Computed values

Calculations on hexagonal Ca3PdGa3Ge2 (P-62m, No. 189) with MACE-MPA-0 (machine-learned potential) (remark: without LO-TO splitting) yield an ω_max(Γ) of 195 cm^-1. Calculations on monoclinic MnNi2S6 (C2/m, No. 12) with rVV10 (remark: without LO-TO splitting) yield an ω_max(Γ) of 343 cm^-1. With PBEsol, we obtain for TiCu3Al2 (P63/mmc) (remark: without LO-TO splitting) an ω_max(Γ) of 337 cm^-1. Calculations on tetragonal ordered Cd0.6Zn0.4Te (I-4m2, No. 119) with bond-order (force field) (remark: without LO-TO splitting) yield an ω_max(Γ) of 235 cm^-1. Calculations on Cu2HgSiSSe3 (Cm) with SevenNet-l3i5 (machine-learned potential) (remark: without LO-TO splitting) yield an ω_max(Γ) of 443 cm^-1. With PBEsol, we obtain for tetragonal Y5AgIn4 (P4/mmm, No. 123) (remark: without LO-TO splitting) an ω_max(Γ) of 147 cm^-1. With PBEsol, we obtain for tetragonal Hf2TiGa2 (P4/mbm, No. 127) (remark: without LO-TO splitting) an ω_max(Γ) of 259 cm^-1. With PET-OMat-S (machine-learned potential), we obtain for tetragonal Mg3HfPd4 (P4/mmm, No. 123) (remark: without LO-TO splitting) an ω_max(Γ) of 282 cm^-1.